With r²SCAN+rVV10, we obtain for CsVF6 [R-3] a change of the mean refractive index with pressure of 30.54 10⁻³ per GPa, a largest acousto-optic figure of merit for longitudinal sound of 28.62 10⁻¹⁵ s³/kg and a largest Brillouin figure n⁷p²/ρv of 282 10⁻⁹ m² s/kg.
Calculations on orthorhombic magnesium chlorite (Mg(ClO2)2) [Ccce] with r²SCAN yield an electronic permittivity of 3.14.
Calculations on CuAuH2S2 [Cmme] with r²SCAN, of the electrons alone yield a birefringence of 0.564 and a refractive index of 2.386.
With PBEsol, Reuss's bound at 300 K, we obtain for tetragonal Ga8 Ir4 La1 Ru4 [I4/mmm] a Reuss bulk modulus at 300 K by PBEsol of 189.6 GPa.
Calculations on Na4H(OH)3 [Cm] with r²SCAN yield a shear modulus of 18.8 GPa and a Young's modulus of 47.3 GPa.
With PET-OMAD, Reuss's bound at 300 K, on a structure that the potential relaxed and DFT didn't, we obtain for trigonal Ba1 Hg1 Li2 Sb2 [P3m1] a Reuss bulk modulus at 300 K by a learned potential of 30.4 GPa.
With HSE06, on the structure from r²SCAN, we obtain for cubic antiperovskite Mg3SbN an electronic permittivity in HSE06 of 10.19.
With HSE, we obtain for Bi4SiO4(CO3)4 [I-42d] a net magnetic moment of 0.00 μB/atom.
Calculations on monoclinic ordered Cs0.5K0.5LaO2 [Pm] with r²SCAN yield an electronic permittivity by r2SCAN of 3.65.
With GGA-PBEsol, we obtain for matlockite (lead chloride fluoride) a density of 7.30 g/cm³. Measurements on it find a density of 7.16 g/cm³ (matlockite, calculated from measured cell, X-ray cell).
Calculations on Y-123 (yttrium barium cuprate) with GGA-PBEsol yield a spin polarisation of the current, negative for the minority spin of 0.0 %.
Calculations on alpha-NaOH [Cmcm] with HSE06+D3 yield a net magnetic moment of 0.00 μB/atom.
With r²SCAN, we obtain for monoclinic Ag1 Bi2 O4 Rb1 [C2/m] an electronic permittivity by r2SCAN of 4.31.
With r²SCAN, we obtain for orthorhombic Ir2 O6 Pt1 Sr1 [Cmmm] a formation energy of -1.30 eV/atom.
Calculations on monoclinic Br3 Lu1 Se2 W1 [C2] with HSE yield a calculated least direct gap of 1.86 eV.
Calculations on tetragonal F6 Hf1 Zn1 [P42/m] with r²SCAN yield a calculated least direct gap of 6.99 eV.